DFT results

When tetragonal Au7Hg intermetallic (space group I4/mmm) is calculated with r2SCAN, the formation energy is 0.02 eV atom⁻¹.
We ran r2SCAN on orthorhombic CaPdPb2 intermetallic (space group Cmcm) and found that its formation energy is -0.56 eV atom⁻¹.